We ran r2SCAN on Ca2AuIn in P4/mmm, No. 123 and found that its mean atomic volume is 25.9 Å^3/atom.
We ran r2SCAN on SrCdAsH in P63mc, No. 186 and found that its mean atomic volume is 22.2 Å^3/atom.
When SrMnN2 in P21/c, No. 14 is calculated with r2SCAN, the mean atomic volume is 14.4 Å^3/atom.
We ran r²SCAN+rVV10 on Tl3Se2S in Immm, No. 71 and found that its mean atomic volume is 25.8 Å^3/atom.
When NbVAs in Pnma, No. 62 is calculated with r2SCAN, the mean atomic volume is 15.2 Å^3/atom.
We ran r2SCAN on Mg2ScTaO6 in R3 and found that its mean atomic volume is 11.0 Å^3/atom.
When YAgGa in Imm2, No. 44 is calculated with r2SCAN, the mean atomic volume is 20.9 Å^3/atom.
We ran r²SCAN+rVV10 on C8H24N2O4S in P42/nmc and found that its mean atomic volume is 7.6 Å^3/atom.
When MgIn5Ga in P4/mmm, No. 123 is calculated with r2SCAN, the mean atomic volume is 24.8 Å^3/atom.
When Sc8Cu2Al in C2/m, No. 12 is calculated with r2SCAN, the mean atomic volume is 21.1 Å^3/atom.
When CuCdBr4 in P21/c, No. 14 is calculated with r²SCAN+U+rVV10, the mean atomic volume is 26.5 Å^3/atom.
When Zr2Ni9Ge in P4/mmm is calculated with r2SCAN, the mean atomic volume is 12.2 Å^3/atom.
We ran r²SCAN+rVV10 on SrZrSb2 in R-3m and found that its mean atomic volume is 30.0 Å^3/atom.
When Sc3BrCl7 in Cm, No. 8 is calculated with r²SCAN+rVV10, the mean atomic volume is 25.2 Å^3/atom.
When TiTa3B8 in P6/mmm is calculated with r2SCAN, the mean atomic volume is 9.0 Å^3/atom.
When La2TeS2 in Immm, No. 71 is calculated with r²SCAN+rVV10, the mean atomic volume is 35.7 Å^3/atom.
We ran r2SCAN on Ca2MgAg in P4/mmm and found that its mean atomic volume is 28.0 Å^3/atom.
We ran r²SCAN+rVV10 on C22H27Cl2NPb in C2, No. 5 and found that its mean atomic volume is 10.0 Å^3/atom.
When Sr2Pt4Si3Sb in P-4m2 is calculated with r2SCAN, the mean atomic volume is 19.6 Å^3/atom.
When Ba2NpS4 in Pbam, No. 55 is calculated with r²SCAN+rVV10, the mean atomic volume is 29.3 Å^3/atom.
We ran r²SCAN+U+rVV10 on MnF5 in P21, No. 4 and found that its mean atomic volume is 12.2 Å^3/atom.
We ran r2SCAN on CaCo2As2 in P4/nmm, No. 129 and found that its mean atomic volume is 16.1 Å^3/atom.
When V7Pd in I4/mmm, No. 139 is calculated with r2SCAN, the mean atomic volume is 13.3 Å^3/atom.
When FeNiP in I-4m2 is calculated with r2SCAN, the mean atomic volume is 12.1 Å^3/atom.
We ran r2SCAN on SrNi2Ir in R3m, No. 160 and found that its mean atomic volume is 19.8 Å^3/atom.
We ran r2SCAN on Sc2PtAs in Amm2, No. 38 and found that its mean atomic volume is 19.0 Å^3/atom.
We ran r²SCAN+rVV10 on Ca2Zn3Bi4 in Cmce and found that its mean atomic volume is 25.9 Å^3/atom.
When Rh2CdIn in Fm-3m, No. 225 is calculated with r2SCAN, the mean atomic volume is 16.3 Å^3/atom.
We ran r2SCAN on BaCo2Al3 in Cmcm, No. 63 and found that its mean atomic volume is 18.3 Å^3/atom.
We ran r²SCAN+U+rVV10 on KMgCrBr6 in P-31c, No. 163 and found that its mean atomic volume is 30.5 Å^3/atom.
When CsTe2Se in P-1, No. 2 is calculated with r²SCAN+rVV10, the mean atomic volume is 40.3 Å^3/atom.
We ran r2SCAN on K3CdF6 in P21/c and found that its mean atomic volume is 17.9 Å^3/atom.